Simulation summary

With r2SCAN, we obtain for the Ca-Ni-Cu compound CaNi₄Cu in F4̄3m a reflectivity at 450 nm of 60 %, a reflectivity at 550 nm of 60 %, a reflectivity at 633 nm of 60 % and a reflectivity at 650 nm of 60 %.

With r2SCAN, we obtain for the Y-Ni-Pd compound Y₂Ni₂Pd in Immm a reflectivity at 450 nm of 54 %, a reflectivity at 550 nm of 56 %, a reflectivity at 633 nm of 55 % and a reflectivity at 650 nm of 54 %.

Calculations on strontium lanthanum aluminum nitride (SrLa₂AlN) in P4/mmm with r2SCAN+rVV10 yield a reflectivity at 450 nm of 46 %, a reflectivity at 550 nm of 48 %, a reflectivity at 633 nm of 52 % and a reflectivity at 650 nm of 51 %.

With r2SCAN, we obtain for magnesium nickel ruthenium silicide (MgNiRuSi) in F4̄3m a reflectivity at 450 nm of 41 %, a reflectivity at 550 nm of 51 %, a reflectivity at 633 nm of 48 % and a reflectivity at 650 nm of 49 %.

With r2SCAN+rVV10, we obtain for ordered InSb₀.₅As₀.₅ in P4̄m2 a reflectivity at 450 nm of 37 %, a reflectivity at 550 nm of 38 %, a reflectivity at 633 nm of 40 % and a reflectivity at 650 nm of 40 %.

With r2SCAN, we obtain for magnesium titanium gallium nitride (MgTi₄GaN₂) in P6̄m2 a reflectivity at 450 nm of 47 %, a reflectivity at 550 nm of 51 %, a reflectivity at 633 nm of 50 % and a reflectivity at 650 nm of 50 %.

With r2SCAN, we obtain for the Sc-Hf-Zn compound ScHf₅Zn₆ in Immm a reflectivity at 450 nm of 54 %, a reflectivity at 550 nm of 56 %, a reflectivity at 633 nm of 55 % and a reflectivity at 650 nm of 55 %.

With r2SCAN, we obtain for monoclinic Co₃Se₄ a reflectivity at 450 nm of 44 %, a reflectivity at 550 nm of 48 %, a reflectivity at 633 nm of 49 % and a reflectivity at 650 nm of 49 %.

With r2SCAN+rVV10, we obtain for RbSnGeTe₃ in Cmcm a reflectivity at 450 nm of 37 %, a reflectivity at 550 nm of 34 %, a reflectivity at 633 nm of 35 % and a reflectivity at 650 nm of 35 %.

With r2SCAN, we obtain for ZrTi2CuN in P4/mmm a reflectivity at 450 nm of 53 %, a reflectivity at 550 nm of 48 %, a reflectivity at 633 nm of 53 % and a reflectivity at 650 nm of 53 %.

Calculations on VSbO₂ in C2/m with r2SCAN+U yield a reflectivity at 450 nm of 60 %, a reflectivity at 550 nm of 64 %, a reflectivity at 633 nm of 64 % and a reflectivity at 650 nm of 64 %.

Calculations on the Pd-Cu-Ga compound Pd₃CuGa₄ in R3 with r2SCAN yield a reflectivity at 450 nm of 55 %, a reflectivity at 550 nm of 64 %, a reflectivity at 633 nm of 60 % and a reflectivity at 650 nm of 59 %.

With r2SCAN, we obtain for Ti2PdCu in P4/mmm a reflectivity at 450 nm of 47 %, a reflectivity at 550 nm of 48 %, a reflectivity at 633 nm of 53 % and a reflectivity at 650 nm of 56 %.

With r2SCAN, we obtain for the Ba-Sr-Mg compound Ba₂SrMg₉ in R3̄m a reflectivity at 450 nm of 66 %, a reflectivity at 550 nm of 64 %, a reflectivity at 633 nm of 66 % and a reflectivity at 650 nm of 67 %.

Calculations on Pt4Cu3Al2 in P-3m1 with r2SCAN yield a reflectivity at 450 nm of 51 %, a reflectivity at 550 nm of 57 %, a reflectivity at 633 nm of 64 % and a reflectivity at 650 nm of 65 %.

With r2SCAN, we obtain for La5Ni2Ga in I4/mcm a reflectivity at 450 nm of 61 %, a reflectivity at 550 nm of 63 %, a reflectivity at 633 nm of 63 % and a reflectivity at 650 nm of 64 %.

Calculations on the Ba-Pd-Bi compound BaPdBi₂ in Cmmm with r2SCAN+rVV10 yield a reflectivity at 450 nm of 42 %, a reflectivity at 550 nm of 46 %, a reflectivity at 633 nm of 52 % and a reflectivity at 650 nm of 52 %.

With r2SCAN, we obtain for Sc6P5Se in C2/m a reflectivity at 450 nm of 38 %, a reflectivity at 550 nm of 40 %, a reflectivity at 633 nm of 38 % and a reflectivity at 650 nm of 37 %.

Calculations on the La-Ag-Sn compound LaAgSn₂ in Cmcm with r2SCAN yield a reflectivity at 450 nm of 52 %, a reflectivity at 550 nm of 55 %, a reflectivity at 633 nm of 57 % and a reflectivity at 650 nm of 57 %.

Calculations on TaCr4Al in F-43m with r2SCAN yield a reflectivity at 450 nm of 62 %, a reflectivity at 550 nm of 62 %, a reflectivity at 633 nm of 66 % and a reflectivity at 650 nm of 67 %.

Calculations on the La-Rh-Sn compound La₂Rh₂Sn in P4/mbm with r2SCAN yield a reflectivity at 450 nm of 52 %, a reflectivity at 550 nm of 49 %, a reflectivity at 633 nm of 54 % and a reflectivity at 650 nm of 57 %.

With r2SCAN, we obtain for cerium yttrium nitride (Ce₃YN₄) in Cmmm a reflectivity at 450 nm of 24 %, a reflectivity at 550 nm of 37 %, a reflectivity at 633 nm of 26 % and a reflectivity at 650 nm of 25 %.

With r2SCAN, we obtain for the Ca-Zn compound Ca₅Zn₃ in P4/mmm a reflectivity at 450 nm of 48 %, a reflectivity at 550 nm of 66 %, a reflectivity at 633 nm of 78 % and a reflectivity at 650 nm of 79 %.

Calculations on Sc4RhGa3 in P4/mmm with r2SCAN yield a reflectivity at 450 nm of 53 %, a reflectivity at 550 nm of 54 %, a reflectivity at 633 nm of 57 % and a reflectivity at 650 nm of 57 %.

Calculations on Zr₄CSb₂P in P3̄m1 with r2SCAN yield a reflectivity at 450 nm of 45 %, a reflectivity at 550 nm of 52 %, a reflectivity at 633 nm of 48 % and a reflectivity at 650 nm of 48 %.

With r2SCAN, we obtain for yttrium scandium sulfide (Y₂Sc₃S₇) in C2/m a reflectivity at 450 nm of 25 %, a reflectivity at 550 nm of 20 %, a reflectivity at 633 nm of 16 % and a reflectivity at 650 nm of 15 %.

With r2SCAN, we obtain for the Ba-Pt compound Ba₂Pt₃ in Cmce a reflectivity at 450 nm of 45 %, a reflectivity at 550 nm of 46 %, a reflectivity at 633 nm of 42 % and a reflectivity at 650 nm of 43 %.

Calculations on the Ca-Ni-In compound CaNi₂In₉ in P6/mmm with r2SCAN yield a reflectivity at 450 nm of 68 %, a reflectivity at 550 nm of 68 %, a reflectivity at 633 nm of 72 % and a reflectivity at 650 nm of 72 %.

Calculations on lanthanum aluminum silicide (LaAlSi₂) in P3̄m1 with r2SCAN yield a reflectivity at 450 nm of 48 %, a reflectivity at 550 nm of 43 %, a reflectivity at 633 nm of 48 % and a reflectivity at 650 nm of 49 %.

With r2SCAN, we obtain for CaMgZn17 in R3m a reflectivity at 450 nm of 77 %, a reflectivity at 550 nm of 75 %, a reflectivity at 633 nm of 73 % and a reflectivity at 650 nm of 72 %.

With r2SCAN, we obtain for the Ti-Nb-Cu-Zn compound Ti₂NbCu₂Zn₅ in P4/mbm a reflectivity at 450 nm of 53 %, a reflectivity at 550 nm of 56 %, a reflectivity at 633 nm of 60 % and a reflectivity at 650 nm of 60 %.

With r2SCAN, we obtain for copper arsenide (Cu₇As) in Fm3̄m a reflectivity at 450 nm of 65 %, a reflectivity at 550 nm of 71 %, a reflectivity at 633 nm of 77 % and a reflectivity at 650 nm of 78 %.